{"compound": "ruthenia", "space_group": "P42/mnm", "system": "B in an interstitial position, in equilibrium with B2H6 and H2 at 1 bar each, compound phases excluded", "method": "r2SCAN meta-GGA", "remark": "not checked against measurements; run without spin, though r2SCAN would give the crystal moments; beyond the dilute limit, so only a formal value", "log10 of the boron solubility (atoms per host atom) at 100 °C": 33.3, "log10 of the boron solubility (atoms per host atom) at 400 °C": 20.5, "log10 of the boron solubility (atoms per host atom) at 800 °C": 14.7}
{"compound": "Ni2Al3", "space_group": "P-3m1", "system": "B in an interstitial position, kick-out configuration with B on the Ni site, in equilibrium with 1 bar B2H6 and 1 bar H2, provided no compound precipitates", "method": "PBEsol on rescaled r²SCAN geometries", "remark": "not checked against measurements; the lowest interstitial has a host atom off its site, which may take a high barrier to reach; in the undisturbed crystal it would dissolve less, bind to vacancies more strongly and perhaps move faster", "log10 of the boron solubility (atoms per host atom) at 100 °C": -13.8, "log10 of the boron solubility (atoms per host atom) at 400 °C": -4.9}
{"compound": "VSi2", "space_group": "P6222", "system": "interstitial B, under 1 bar each of B2H6 and H2, if no compound forms", "method": "PBEsol on rescaled r²SCAN geometries", "remark": "not checked against measurements", "log10 of the boron solubility (atoms per host atom) at 100 °C": -11.8, "log10 of the boron solubility (atoms per host atom) at 400 °C": -4.5}
{"compound": "wolfram", "space_group": "Pm-3n", "system": "B in an interstitial position, in equilibrium with B2H6 and H2 at 1 bar each, compound phases excluded", "method": "r²SCAN+rVV10 on rescaled r²SCAN geometries", "remark": "the same calculation in r2SCAN missed its lab check on heats of solution", "log10 of the boron solubility (atoms per host atom) at 100 °C": -18.2, "log10 of the boron solubility (atoms per host atom) at 400 °C": -7.6, "log10 of the boron solubility (atoms per host atom) at 800 °C": -2.5}